Calculated properties

At the PBEsol + Landauer transport level, the fcc Cu(111) / 4 atomic planes of rock-salt TaC(001) / fcc Cu(111) junction (listed from the bottom up, matched at 9:5:9 surface cells, strained by up to 1.3%, each crystal's close-packed rows turned from the last one's by 16° then 16°, the two leads aligned) (remark: the same calculation in r2SCAN missed its lab check on sharp joins of pure metals; an idealized interface) shows a specific resistance of 1.99 fΩ m², a mean electron reflection probability of 68.9 % and a Landauer conductance per area of 0.3465 ×10¹⁵ S/m².

At the HSE06 level, the Si(Ge)-N(Ge) complex in germanium (M_tot = 0 μ_B at q = +1, M_tot = 1 μ_B at q = 0) shows a transition level above valence band (+1/0) of 0.12 eV and a transition level below conduction band (+1/0) of 0.68 eV.

According to rev-vdW-DF2, NH2 adsorbed on Ru(0001), with a quarter layer of O in hcp hollows (2×2) (coverage 0.99 per nm², intact) (remark: not checked against measurements) has an adsorption energy (negative if bound) of -3.14 eV.

At the rev-vdW-DF2 level, the band of the Si-O stretch of O bonded to Hf and Si (mixed with the motion of the slab's own bonds; one mode per cell) at the reacting site after the step HfCl4 → HfCl3* + Cl* on bare α-quartz SiO2(0001), closed by siloxane bridges (1.4 nm² cell) (remark: the product may have lower forms) shows a mean length of the stretching bonds of 1.619 Å.

At the r2SCAN level, an O atom (bonded to 3 In and 1 Ga; 2.52 Å from the defect) at an O vacancy holding one H (charge -1; as H on metal; the missing O was bonded to 2 In and 2 Ga; nearest metals Ga at 1.8 Å, Ga at 2.2 Å, In at 2.3 Å, In at 2.3 Å and Ga at 3.4 Å) in In-Ga-Zn oxide (amorphous, 4:1:1 metal atomic ratio) (remark: such values missed their lab check; a learned potential made the glass; the structure isn't a minimum in HSE06; it may ionize in a larger cell; metals trap two of the electrons, and in HSE06 such forms are almost never as stable as charge +1) shows a quadrupole coupling C_Q of ¹⁷O of 2.52 MHz and a field-gradient asymmetry η of 0.43.

According to B2GP-PLYP-D3(BJ)//ωB97X-D3(BJ), neutral loss of NH2 on electron ionization of gaseous GaH(NH2)2 (products: GaH(NH2)⁺ + NH2 + 2 e⁻) (remark: not checked against measurements) has a thermochemical threshold energy at 0 K of 10.63 eV.

At the HSE06 level, Co(i) in elemental silicon (at the global minimum of its migration energy profile) (remark: the same calculation in r2SCAN missed its lab check) shows a relaxation volume (charge +1, Fermi level at the valence band top) of 4.5 Å³ and a relaxation volume (charge +1, Fermi level at the conduction band bottom) of 1.6 Å³.

According to LDA, Gd-doped tetragonal (P42/nmc) HfO2 with Gd on 6.25% of cation sites and compensating vacancies on 1.56% of O sites (polar-phase (111) in-plane lattice, ε_∥ = -2%, this phase in its lowest-energy epitaxial orientation, single quasirandom Hf30Gd2O63 supercell) (remark: not checked against measurements; the tetragonal cell is distorted, and is tetragonal only on average) has a mean optical permittivity of 5.08.

According to B2GP-PLYP-D3(BJ)//ωB97X-D3(BJ), the gas-phase dissociative electron attachment e⁻ + SiMe2(OSiMe3) → SiMe(OSiMe3) + CH3⁻ (remark: not checked against measurements) has a thermochemical threshold energy at 0 K of 2.35 eV.

At the r2SCAN+rVV10 level, P_Se in free-standing monolayer 2H-MoSe2 (remark: such values missed their lab check) shows a transition level above valence band (0/-1) of 0.57 eV, a transition level below conduction band (0/-1) of 1.00 eV and a transition level relative to the vacuum level (0/-1) of -5.01 eV.

According to RPBE//rev-vdW-DF2, CH3CH(CH3)NCH2 adsorbed on the Al/Co-terminated CoAl(110) surface (remark: the same calculation in rev-vdW-DF2 missed its lab check on binding energies) has a harmonic free energy of adsorption at 10 Pa (200 °C) of 0.57 eV, a harmonic free energy of adsorption at 10 Pa (300 °C) of 0.86 eV and a harmonic free energy of adsorption at 10 Pa (400 °C) of 1.15 eV.

At the r2SCAN level, interstitial hydrogen in amorphous indium tin zinc oxide (In:Sn:Zn = 3:1:2) (total charge -1, hydroxyl O with neighbours Sn (2.14 Å) and In (2.17 Å), 1.72 Å between H and the next O) (remark: a learned potential made the glass; this method's wavenumbers just missed their lab check) shows a harmonic O-H stretch wavenumber of 3135 cm-1, a O-H bond length of 0.993 Å and a Bader charge of H of 0.62 e.

At the HSE06 ΔSCF on r2SCAN geometries level, N on O's site next to a vacancy of O in Si2N2O (Cmc21) (charge +1, atom: Si with 4 N at 1.61 to 1.79 Å, 1.6 Å from the defect) (remark: such values missed their lab check; the frozen core may make Si's shifts 10 to 20% too large) shows a core-level Si 2p binding-energy shift (relative to the perfect crystal) of -0.60 eV.

According to ωB97M-V//ωB97X-D3(BJ), the gas-phase dissociation TiCpCl⁺ → TiCl⁺ + Cp (remark: not checked against measurements; unsure, as CCSD(T) disagrees) has a dissociation energy at 0 K of 4.70 eV.

At the r2SCAN-D4//ωB97X-D3(BJ) level, H⁺ fragment ion production via e⁻ + CHF2OCH3 → CHF2OCH2 + H⁺ + 2e⁻ in the gas phase (parent molecule: difluoromethyl methyl ether) shows a thermochemical threshold energy at 0 K of 17.63 eV.

At the r2SCAN+rVV10 level, the reaction Ru(chd)(CO)3 → C9H7O3Ru* + H* (by C-H scission, with the H going to the surface's N; Ru(chd)(CO)3 = tricarbonyl(1,3-cyclohexadiene)ruthenium) on clean (100) surface of TiN (cell footprint 1.16 nm²) shows a H-N distance at the transition state (a bond that the reaction forms) of 1.27 Å, a C-H distance at the transition state (a bond that the reaction breaks) of 1.45 Å and a lower bound on the transition state's imaginary frequency of 1259 cm-1.

At the CCSD(T)//ωB97X-D3(BJ) level, the gas-phase dissociative ionization e⁻ + RhCl(NH2) → RhCl + NH2⁺ + 2 e⁻ (remark: not checked against measurements; a ground state's spin is unsure) shows a thermochemical threshold energy at 0 K of 13.69 eV.

At the harmonic transition-state theory on RPBE//rev-vdW-DF2 level, the reaction HCHO* → CH2* + O* on Si-terminated tetragonal WSi2(112) (remark: the surface itself rearranges) shows a log10 of the forward rate constant in s⁻¹ (200 °C) of 4.1, a log10 of the forward rate constant in s⁻¹ (300 °C) of 5.7, a log10 of the forward rate constant in s⁻¹ (400 °C) of 6.8, a log10 of the backward rate constant in s⁻¹ (300 °C, per site at unit coverages) of -0.9 and a log10 of the reaction probability per collision from the gas (300 °C) of -1.3.

According to HSE06 on r2SCAN+rVV10 geometries, monoclinic (P21/c) ZrO2 with Ce on 12.5% of the cation sites (clamped to the polar phase's (001) plane at +2% biaxial strain, in its own lowest orientation, one quasi-random Zr28Ce4O64 cell) (remark: not checked against measurements) has a computed band gap (counting any defect levels) of 3.96 eV.

At the PBEsol level, Si(Al) in monoclinic AlCu (C2/m) (Al 4i site having Cu as its 1NN at 2.43 Å, cell setting with β = 125°) (remark: not checked against measurements) shows a formation energy relative to that of Si's most stable site (extreme Cu-rich limit, where a native defect costs no energy) of 0.13 eV, a formation energy relative to that of Si's most stable site (extreme Al-rich limit, where a native defect costs no energy) of 0.29 eV and a formation energy relative to that of Si's most stable site (chemical potentials midway between their two extremes) of 0.13 eV.

According to HSE06 on r2SCAN geometries, a Zn atom (neighbours O at 1.91, 1.97, 2.04 and 2.41 Å; H at 1.81 Å; nearest metal Zn at 2.83 Å; 1.81 Å from the defect) at an O vacancy holding two H (charge +1; as two H on metals; the missing O was bonded to 1 In and 3 Zn; nearest metals In at 1.9 Å, Zn at 2.1 Å, Zn at 2.2 Å, Zn at 2.4 Å and In at 3.3 Å) in indium zinc oxide (amorphous, 1 In per 3 Zn) (remark: a learned potential made the glass; the structure isn't a minimum in HSE06; the isotropic part lacks core polarization; this form is never the stable one in HSE06) has an isotropic ⁶⁷Zn hyperfine coupling of -61.1 MHz, a principal ⁶⁷Zn hyperfine value (smallest in size) of -49.8 MHz, a principal ⁶⁷Zn hyperfine value (middle in size) of -60.1 MHz and a principal ⁶⁷Zn hyperfine value (largest in size) of -73.5 MHz.

At the r2SCAN-D4/SMD//B3LYP-D4 level, Si–N bond cleavage by aqueous H2F3⁻ in the silicon nitride cluster model SiF3-NHSiH3 (associative pathway, 3 additional explicit waters, etchant concentration 1 mol/L) (remark: this method missed its lab check; ωB97M-V's Si-N barriers are far below those from measured etch rates) shows a Gibbs energy barrier at 25 °C (largest rise from the reactants or any minimum reached first) of 38.2 kJ/mol and a log10 of the Eyring rate per bond in s⁻¹ (25 °C, 1 mol/L of etchant) of 6.1.

According to transition-state theory on r2SCAN+rVV10, the reaction Si-Si + H2O → Si-OH + H-Si of one molecule with one Si-Si bond in Si-rich hydrogenated amorphous silicon nitride (a-SiN:H, 13 at.% H, Si52N56H16 supercell) (at one 2.37 Å bond picked for a low product, with the attacked Si bonded to 3 N and 1 Si, and the leaving Si to 3 N and 1 Si at angles of 98°, 98° and 117° to the bond) (remark: not checked against measurements; the glass is a bond-switching model; may be several orders of magnitude too high; no tunnelling or back reaction) has a log10 of the rate constant in s⁻¹ (once the molecule is beside the bond, 25 °C) of -15.8 and a log10 of the rate per bond in s⁻¹ (in equilibrium with the gas at 1 bar, 25 °C) of -32.7.

At the spin-polarized r2SCAN+rVV10 on geometries relaxed without spin level, a short-circuited metal-insulator-metal stack (metal: Pt(111), insulator: wurtzite Al0.67Sc0.33N(0001)) (8 cation planes thick, ordered alloy with zigzag chains of the rarer cation, fcc Pt strained to fit the film, single domain, with 1 N added for each outermost cation at its top interface, polarized away from the top interface) (remark: not checked against measurements; an interface reacted; includes any change in the interface's reconstruction) shows an energy change from the stoichiometric interface (relative to N2 at 0 K, uncorrected) of 1.43 eV per N added.